Simulation summary

cubic InAs (#216), indium-site zirconium (ZrIn); r²SCAN+rVV10; nearest-neighbor Zr-As distance (charge state +1) 2.62 Å; off-centre displacement of the Zr atom at charge +1 0.11 Å